Computed values

Task: estimate the binary-encounter-Bethe (BEB) theory on Hartree-Fock orbitals with an ωB97M-V threshold result for gaseous Si(nPr)Cl3 (name: trichloro(propyl)silane) (remark: this method missed its lab check).
Answer: peak total electron-impact ionization cross section 19.1 Å²

Task: estimate the binary-encounter-Bethe (BEB) theory on G0W0 levels//ωB97X-D3(BJ) result for gaseous SiMe(NEt2) (name: (diethylamido)(methyl)silicon) (remark: this method missed its lab check).
Answer: peak total electron-impact ionization cross section 21.3 Å²

Q: What does binary-encounter-Bethe (BEB) theory on Hartree-Fock orbitals with an ωB97M-V threshold give for gaseous Mg(NMe2)(OH) (name: (dimethylamido)(hydroxo)magnesium) (remark: this method missed its lab check)?
A: The peak total electron-impact ionization cross section is 12.6 Å².

Q: What does binary-encounter-Bethe (BEB) theory on G0W0 levels//ωB97X-D3(BJ) give for gaseous AsO2(OH) (name: hydroxodioxoarsenic) (remark: this method missed its lab check)?
A: The peak total electron-impact ionization cross section is 7.91 Å².

Q: What does binary-encounter-Bethe (BEB) theory on Hartree-Fock orbitals with an ωB97M-V threshold give for gaseous As(NMe2) (name: (dimethylamido)arsenic) (remark: this method missed its lab check; a ground state's spin is unsure)?
A: The peak total electron-impact ionization cross section is 11.7 Å².

Task: estimate the binary-encounter-Bethe (BEB) theory on Hartree-Fock orbitals with an ωB97M-V threshold result for gaseous SbO2Br (name: bromodioxoantimony) (remark: this method missed its lab check).
Answer: peak total electron-impact ionization cross section 9.54 Å²

Task: estimate the binary-encounter-Bethe (BEB) theory on Hartree-Fock orbitals with an ωB97M-V threshold result for gaseous TeH(OSiMe3) (name: hydrido(trimethylsiloxo)tellurium) (remark: this method missed its lab check).
Answer: peak total electron-impact ionization cross section 18.1 Å²

Q: What does binary-encounter-Bethe (BEB) theory on Hartree-Fock orbitals with an ωB97M-V threshold give for gaseous GaBr3 (name: gallium tribromide) (remark: this method missed its lab check)?
A: The peak total electron-impact ionization cross section is 13.8 Å².

Task: estimate the binary-encounter-Bethe (BEB) theory on G0W0 levels//ωB97X-D3(BJ) result for gaseous SnMe2(OMe) (name: methoxodimethyltin) (remark: this method missed its lab check).
Answer: peak total electron-impact ionization cross section 15.9 Å²

Q: What does binary-encounter-Bethe (BEB) theory on Hartree-Fock orbitals with an ωB97M-V threshold give for gaseous AlMe3(NMe3) (name: trimethyl(trimethylamine)aluminium) (remark: this method missed its lab check)?
A: The peak total electron-impact ionization cross section is 22.8 Å².

Task: estimate the binary-encounter-Bethe (BEB) theory on Hartree-Fock orbitals with an ωB97M-V threshold result for gaseous Ga(NH3) (name: amminegallium) (remark: this method missed its lab check).
Answer: peak total electron-impact ionization cross section 8.04 Å²

Task: estimate the binary-encounter-Bethe (BEB) theory on G0W0 levels//ωB97X-D3(BJ) result for gaseous RuI4 (name: ruthenium tetraiodide) (remark: not checked against measurements).
Answer: peak total electron-impact ionization cross section 28.3 Å² and electron energy at the peak of the ionization cross section 56 eV

Task: estimate the binary-encounter-Bethe (BEB) theory on Hartree-Fock orbitals with an ωB97M-V threshold result for gaseous GaMe(iBu) (name: isobutyl(methyl)gallium) (remark: this method missed its lab check).
Answer: peak total electron-impact ionization cross section 17.2 Å²

Q: What does binary-encounter-Bethe (BEB) theory on Hartree-Fock orbitals with an ωB97M-V threshold give for gaseous AsMe2(NCO) (name: (isocyanato)dimethylarsine) (remark: this method missed its lab check)?
A: The peak total electron-impact ionization cross section is 13.2 Å².

Q: What does binary-encounter-Bethe (BEB) theory on G0W0 levels//ωB97X-D3(BJ) give for gaseous YF (name: yttrium monofluoride) (remark: not checked against measurements)?
A: The peak total electron-impact ionization cross section is 7.12 Å² and the electron energy at the peak of the ionization cross section is 53 eV.

Task: estimate the binary-encounter-Bethe (BEB) theory on G0W0 levels//ωB97X-D3(BJ) result for gaseous BBrI (name: bromoiodoboron) (remark: this method missed its lab check).
Answer: peak total electron-impact ionization cross section 11.6 Å²

Q: What does binary-encounter-Bethe (BEB) theory on Hartree-Fock orbitals with an ωB97M-V threshold give for gaseous In(SiCl3)Cl2 (name: dichloro(trichlorosilyl)indium) (remark: this method missed its lab check)?
A: The peak total electron-impact ionization cross section is 20.4 Å².

Task: estimate the binary-encounter-Bethe (BEB) theory on Hartree-Fock orbitals with an ωB97M-V threshold result for gaseous GaHCl (name: chlorohydridogallium) (remark: this method missed its lab check).
Answer: peak total electron-impact ionization cross section 6.81 Å²

Q: What does binary-encounter-Bethe (BEB) theory on G0W0 levels//ωB97X-D3(BJ) give for gaseous Mo(MeCp)(NO) (name: (methylcyclopentadienyl)(nitrosyl)molybdenum) (remark: not checked against measurements; a ground state's spin is unsure)?
A: The peak total electron-impact ionization cross section is 25.2 Å² and the electron energy at the peak of the ionization cross section is 72 eV.

Task: estimate the binary-encounter-Bethe (BEB) theory on G0W0 levels//ωB97X-D3(BJ) result for gaseous SiF3(SMe) (name: trifluoro(methanethiolato)silane) (remark: this method missed its lab check).
Answer: peak total electron-impact ionization cross section 11.8 Å²

Task: estimate the binary-encounter-Bethe (BEB) theory on Hartree-Fock orbitals with an ωB97M-V threshold result for gaseous GaMe(CF3) (name: methyl(trifluoromethyl)gallium) (remark: this method missed its lab check).
Answer: peak total electron-impact ionization cross section 9.89 Å²

Q: What does binary-encounter-Bethe (BEB) theory on Hartree-Fock orbitals with an ωB97M-V threshold give for gaseous Sn(iPr)(NMe2)2 (name: bis(dimethylamido)(isopropyl)tin) (remark: this method missed its lab check)?
A: The peak total electron-impact ionization cross section is 27.7 Å².

Q: What does binary-encounter-Bethe (BEB) theory on G0W0 levels//ωB97X-D3(BJ) give for gaseous GeFBr (name: bromofluorogermylene) (remark: this method missed its lab check)?
A: The peak total electron-impact ionization cross section is 8.58 Å².

Task: estimate the binary-encounter-Bethe (BEB) theory on Hartree-Fock orbitals with an ωB97M-V threshold result for gaseous Ge(OH)2 (name: dihydroxogermanium) (remark: this method missed its lab check).
Answer: peak total electron-impact ionization cross section 6.54 Å²

Task: estimate the binary-encounter-Bethe (BEB) theory on Hartree-Fock orbitals with an ωB97M-V threshold result for gaseous GaMe2(OtBu) (name: (tert-butoxo)dimethylgallium) (remark: this method missed its lab check).
Answer: peak total electron-impact ionization cross section 20.6 Å²

Q: What does binary-encounter-Bethe (BEB) theory on Hartree-Fock orbitals with an ωB97M-V threshold give for gaseous CrCp(CO)(NO) (name: carbonyl(cyclopentadienyl)(nitrosyl)chromium) (remark: not checked against measurements; its ionization threshold is unsure; spin-contaminated)?
A: The peak total electron-impact ionization cross section is 18.5 Å² and the electron energy at the peak of the ionization cross section is 86 eV.

Task: estimate the binary-encounter-Bethe (BEB) theory on G0W0 levels//ωB97X-D3(BJ) result for gaseous MoO(OH)2 (name: dihydroxooxomolybdenum) (remark: not checked against measurements; a ground state's spin is unsure).
Answer: peak total electron-impact ionization cross section 10.8 Å² and electron energy at the peak of the ionization cross section 88 eV

Q: What does binary-encounter-Bethe (BEB) theory on G0W0 levels//ωB97X-D3(BJ) give for gaseous CoCl2(NH2) (name: amidodichlorocobalt) (remark: not checked against measurements)?
A: The peak total electron-impact ionization cross section is 12.4 Å² and the electron energy at the peak of the ionization cross section is 84 eV.

Q: What does binary-encounter-Bethe (BEB) theory on G0W0 levels//ωB97X-D3(BJ) give for gaseous RhBr(CO) (name: bromo(carbonyl)rhodium) (remark: not checked against measurements)?
A: The peak total electron-impact ionization cross section is 13.3 Å² and the electron energy at the peak of the ionization cross section is 72 eV.

Task: estimate the binary-encounter-Bethe (BEB) theory on G0W0 levels//ωB97X-D3(BJ) result for gaseous GeMe3(NHtBu) (name: (tert-butylamino)trimethylgermane) (remark: this method missed its lab check).
Answer: peak total electron-impact ionization cross section 28.0 Å²

Q: What does binary-encounter-Bethe (BEB) theory on G0W0 levels//ωB97X-D3(BJ) give for gaseous PhNO2 (name: nitrobenzene) (remark: this method missed its lab check)?
A: The peak total electron-impact ionization cross section is 17.5 Å².

Task: estimate the binary-encounter-Bethe (BEB) theory on Hartree-Fock orbitals with an ωB97M-V threshold result for gaseous GaClI2 (name: chlorodiiodogallium) (remark: this method missed its lab check).
Answer: peak total electron-impact ionization cross section 15.4 Å²